Calculated properties

compound & space group & case & functional & density of states within about 0.2 eV of the Fermi level [states/eV per atom] \\
\hline
WPt$_{2}$SSe$_{5}$ & P3m1, trigonal & - & LDA & 0.155 \\
ScZr3Al2 & P-4m2 & on the lattice of ScZr3Sn2 & revTPSS & 0.862 \\